Calculated properties

HSE predicts that AlFeIrNb (F-43m, No. 216) (remark: doubtful: it includes the strain energy of another functional's geometry) has a ΔH_f of -0.5 eV atom⁻¹. PET-MAD-S 1.6 (machine-learned potential) predicts that Bi3K4S4SbSe4 (Cm, No. 8) has a ΔH_f of -0.9 eV atom⁻¹. GGA-PBEsol gives IrZr3 (Pm-3n, No. 223) a ΔH_f of -0.5 eV atom⁻¹. PET-OMat-S (machine-learned potential) gives Nb6Mo5Ge (Immm) a ΔH_f of -0.1 eV atom⁻¹. r²SCAN predicts that Ti4ZnN3 (P63/mmc) has a ΔH_f of -1.6 eV atom⁻¹. HSE predicts that MgPtSc (Pnma, No. 62) (remark: doubtful: it includes the strain energy of another functional's geometry) has a ΔH_f of -1.0 eV atom⁻¹. r2SCAN-L predicts that Zr3Mn2Zn (P4/mmm) (remark: doubtful: it includes the strain energy of another functional's geometry) has a ΔH_f of -0.1 eV atom⁻¹. GGA-PBEsol predicts that Cd2HgS3 (Cmc21, No. 36) has a ΔH_f of -0.5 eV atom⁻¹. r2SCAN+rVV10 gives CoNi3Pt2 (Cm, No. 8) (remark: doubtful: it includes the strain energy of another functional's geometry) a ΔH_f of -0.1 eV atom⁻¹. MACE-MPA-0 (machine-learned potential) predicts that CoCuInSc (F-43m, No. 216) has a ΔH_f of -0.2 eV atom⁻¹. GGA-PBEsol predicts that AlGaTe3 (Cc, No. 9) has a ΔH_f of -0.3 eV atom⁻¹. GGA-PBEsol predicts that Hf6In2N (P-3m1) has a ΔH_f of -0.6 eV atom⁻¹.